rev-vdW-DF2 run on the reaction Ni(iPr-amd)2* → Ni(iPr-amd)* + iPr-amd* on Ni/Si-terminated NiSi(111) precovered with 0.6 iPr-amd per nm², 1.54 nm² cell, iPr-amd: N,N'-diisopropylacetamidinate (remark: the surface itself rearranges; the layer rearranges into a higher form than its reference, and a lower one may exist; DFT didn't follow the whole path) finished: Ni-N separation at the saddle point for the dissociating bond = 2.07 Å, ν_imag of the transition state (magnitude, slab frozen) = 70 cm⁻¹, net charge on the adsorbate at the saddle point (Bader partitioning) = -1.33 e, ZPE(TS) − ZPE(reactant state) = -0.01 eV
rev-vdW-DF2 run on reaction NiCp(NO)* → Ni(Cp)* + NO* on Si-terminated NiSi2(111) precovered with 5.2 CH3 per nm², surface cell area 1.15 nm² finished: Ni-N separation at the saddle point for the dissociating bond = 2.45 Å, ν_imag of the transition state (magnitude, slab frozen) = 132 cm⁻¹, net charge on the adsorbate at the saddle point (Bader partitioning) = -0.85 e, ZPE(TS) − ZPE(reactant state) = -0.02 eV